Calculated properties

optB88-vdW//r2SCAN+rVV10 predicts that the reaction AsH3 → AsH2* + H* (opening one of the surface's Si-O bonds) on SiO2 (amorphous, dried, strained exposed Si, 1.4 free OH/nm²) (slab cell with a surface area of 1.45 nm²) (remark: r2SCAN+rVV10 missed its lab check on barriers; one patch of a glass that a learned potential made; the slab has a lower form) has an activation barrier (from the adsorbed state) of 1.10 eV and a transition-state energy (relative to the separated reactants) of 0.68 eV.